First-principles data

At the r2SCAN level, ZrIn2I6 [#14] shows a magnetic moment of 0.00 Bohr magnetons per atom.